{"formula": "clean β-Si3N4(0001) surface", "case": "reacted iPrOH (split into C3H7O (on Si) and H (on N)), adsorption density 0.67 nm⁻²", "xc": "r2SCAN on r2SCAN+rVV10 geometries", "remark": "the surface is metastable, as it has a lower form; other products may be lower", "shift of the vacuum level by the adsorbate (relative to the adsorbate-free surface) [eV]": -0.35}
{"formula": "Si0.5Ge0.5(100)(2×1) surface with one chlorine atom bonded to each end of every dimer", "case": "reacted C2H4 (inserted into a surface Ge-Si bond), adsorption density 0.82 nm⁻²", "xc": "r2SCAN on r2SCAN+rVV10 geometries", "remark": "one random arrangement of the alloy; other products may be lower", "shift of the vacuum level by the adsorbate (relative to the adsorbate-free surface) [eV]": -0.35}
{"formula": "(001)-oriented anatase TiO2 after surface hydroxylation (4.7 × 10¹⁴ terminal OH groups/cm²)", "case": "reacted trimethyl(pyrrolidino)silane (turned into C7H18NSi (with H from the slab, with no bond to the surface)), adsorption density 0.78 nm⁻²", "xc": "r2SCAN on r2SCAN+rVV10 geometries", "remark": "the real surface's full reconstruction is left out; other products may be lower", "shift of the vacuum level by the adsorbate (relative to the adsorbate-free surface) [eV]": -1.68}
{"formula": "Cl-terminated Si(111) (one Cl per top-layer Si atom)", "case": "reacted CF2 (turned into CClF2 (with Cl from the slab, on Si)), adsorption density 0.87 nm⁻²", "xc": "r2SCAN on r2SCAN+rVV10 geometries", "remark": "other products may be lower", "shift of the vacuum level by the adsorbate (relative to the adsorbate-free surface) [eV]": 0.04}
{"formula": "hydroxylated wurtzite ZnO(0001) surface with 5.6 OH per nm² in bridge sites", "case": "adsorbed product of the step O-ZnEt* + N2O → O-Zn(OEt)* + N2 (earlier: ZnEt2 binds at O-H and loses Et as C2H6), adsorption density 0.92 nm⁻²", "xc": "r2SCAN on r2SCAN+rVV10 geometries", "remark": "the slab has an unscreened polarization field; the product may have lower forms", "shift of the vacuum level by the adsorbate (relative to the adsorbate-free surface) [eV]": 1.20}
{"formula": "bare In0.5Ga0.5As(110)", "case": "intact adsorbed SiMe3(NMe2), coverage 0.69 per nm²", "xc": "r2SCAN on r2SCAN+rVV10 geometries", "remark": "the alloy is an ordered stand-in", "shift of the vacuum level by the adsorbate (relative to the adsorbate-free surface) [eV]": -0.84}
{"formula": "OH-terminated MgO(111) with a bridging OH density of 13.1 nm⁻²", "case": "intact adsorbed Hf(NMe2)4, adsorption density 1.09 nm⁻²", "xc": "r2SCAN on r2SCAN+rVV10 geometries", "shift of the vacuum level by the adsorbate (relative to the adsorbate-free surface) [eV]": 1.32}
{"formula": "hydroxylated monoclinic HfO2(-111), with 2.3 terminal OH, 2.3 bridging OH and 2.3 H2O per nm²", "case": "intact adsorbed RuO4, coverage 0.76 per nm²", "xc": "r2SCAN on r2SCAN+rVV10 geometries", "remark": "a bond of the surface opens", "shift of the vacuum level by the adsorbate (relative to the adsorbate-free surface) [eV]": 0.22}